1. Ga2Ir4FeMg (001) surface (P4/mmm), 2 Ir termination above FeGa: r²SCAN work function Φ 4.75 eV
2. SrCuTeF (P4/nmm), Tb on Sr's site: DD-RSH-CAM (remark: 4f levels left out) (+/0) charge transition level above the VBM 2.49 eV, (+/0) charge transition level below the CBM 0.75 eV, (0/-) charge transition level above the VBM 2.55 eV, (0/-) charge transition level below the CBM 0.69 eV
3. C4H4CaO6 (C2/c), F at the O position, site 8f at 0.1 0.46 0.8, in equilibrium with the phases into which the crystal would decompose: r2SCAN+rVV10 with HSE06 band edges formation energy E_f of the defect with charge +1 for a Fermi level at the top of the valence band -1.01 eV, formation energy E_f of the defect with charge 0 for a Fermi level at the top of the valence band 2.13 eV, formation energy E_f of the defect with charge -1 for a Fermi level at the top of the valence band 4.25 eV
4. ZrRhSn (P-62m), (10-10) surface, ending in Zr over Rh: r²SCAN mean tensile surface stress (τ_11 + τ_22)/2 2.2 N/m